Crystal & Space group & System & Functional & Remark & Result & expt. \\
\hline
cubic perovskite RbPbCl3 & - & - & GLLB-SC & - & electron effective mass 0.31 m0 & - \\
GeBi2Se2Te2 & R3m & - & hybrid DFT (HSE06) & doubtful: the step to a band edge, which was taken from another method's bands, may not hold here & computed lowest direct band-gap energy E_dir 0.280 eV & - \\
barium aluminum zirconium oxide BaAl2ZrO6 & P2_1/m & external pressure of 3 GPa & rev-vdW-DF2 & - & atomic volume 13.7 Å3/atom & - \\
Cd4Zn4STe7 & Cm & - & DFT (PBE) & - & shortest Zn nearest-neighbour distance 2.409 Å; longest center-to-vertex distance in the Zn coordination polyhedron 2.742 Å & - \\
wurtzite GaSb & P63mc & - & revPBE & - & C44 24.05 GPa; Poisson's ratio νH in the Hill approximation 0.226; Vickers hardness predicted by an empirical model 4.237 GPa; polycrystalline longitudinal sound velocity 3.954 km s⁻¹; polycrystalline transverse sound velocity 2.352 km s⁻¹; elastic Debye temperature θD 245.9 K & GaSb (F-43m): longitudinal speed of sound 4.26 km/s (298 K), transverse speed of sound 2.52 km/s; GaSb (sphalerite, F-43m): Poisson's ratio 0.3, Knoop hardness 4.48 GPa (varies by 0.27 GPa with indenter orientation), Debye temperature 267 K (298 K) \\
gallium aluminum oxide GaAlO3 & R-3 & - & DFT (PBEsol) & - & cell parameter a 4.880 Å; c 13.24 Å; crystallographic density Dx 5.279 g/cc; mean nearest-neighbour distance 1.882 Å & - \\
tin tungsten molybdenum selenide Sn2WMoSe8 & Imm2 & - & r²SCAN+rVV10 & - & atomic volume 23.2 Å3/atom & - \\
zinc tantalum oxide Zn2Ta2O7 & C2/m & - & HSE06@PBE & - & computed bandgap 5.35 eV & - \\
Sn2Ge2SeS2Te & Pm & +1.6% uniaxial strain along [001] & GW (G0W0@PBE) & - & computed bandgap 0.63 eV & - \\
vanadium oxide VO2 & P4_2/mnm & lattice parameters set to SnO2 values & WC & - & electronic density of states near the Fermi level (within about 0.2 eV) 1.067 states/eV per atom; spin polarization near the Fermi level 100 %; largest single-site spin moment (m_max) 1.058 μ_B & - \\
cadmium mercury zinc sulfide CdHgZn6S8 & P3m1 & - & DFT (PBE) & - & computed bandgap 0.93 eV & - \\
NiZnSn8 intermetallic & C222 & (100) in-plane biaxial strain of +1.5%, no out-of-plane cell relaxation & PET-MAD-S 1.6 (machine-learned potential) & - & elastic strain energy 3.475 meV atom⁻¹; average in-plane stress (tensile positive) 1.436 GPa & - \\
Sc4AlN5 & R-3m & - & DFT (PBE) & doubtful: it includes the strain energy of another functional's geometry & formation energy per atom -1.73 eV atom⁻¹ & - \\
Zn3Se2Te & P-3m1 & - & hybrid DFT (HSE06) & - & computed bandgap 0.00 eV & - \\
AlBAs2 & Cm & - & DFT (PBE) & - & computed bandgap 0.71 eV & - \\
NbWS2Se2 & P3m1 & - & DFT (LDA) & - & formation energy per atom -0.95 eV atom⁻¹ & - \\
CdHgSeTe & Pmm2 & - & PET-OMat-S+D3(BJ) (machine-learned potential) & without LO-TO splitting & maximum zone-center phonon frequency (no LO-TO splitting) 172 1/cm & - \\
Mo2SSe3 & - & sheet, +3% uniaxial strain along a shortest lattice vector, other dimensions held & vdW-DF-cx & doubtful & VBM depth below vacuum 5.48 eV & - \\
PbGeSSe & Pmc2_1 & -0.5% (010) biaxial strain & PW91 & - & harmonic mean of the directional hole effective masses 0.498 m0 & - \\
niobium tungsten molybdenum selenide Nb2WMoSe8 & Imm2 & (010) in-plane biaxial strain of +3%, no out-of-plane cell relaxation & r²SCAN+rVV10 & doubtful & electronic density of states near the Fermi level (within about 0.4 eV) 0.386 states/eV per atom & - \\
lithium scandium sulfide LiScS2 & P-6m2 & - & DFT (PBEsol) & doubtful & atomic volume 20.4 Å3/atom & - \\
WMoS3Se & P3m1 & +3% (0001) biaxial strain & PBE+D3(BJ) & - & out-of-plane strain normal to (0001) -0.994 % & - \\
Pt2SSe2Te & - & two-dimensional (2D) nanosheet & DFT (PBE) & doubtful & conduction band minimum below the vacuum level 4.87 eV & - \\
GeSi5N8 & I-4 & - & DFT (PBE) & - & cell parameter a 6.539 Å; c 6.588 Å; crystallographic density Dx 3.832 g/cc; mean nearest-neighbour distance 1.759 Å & - \\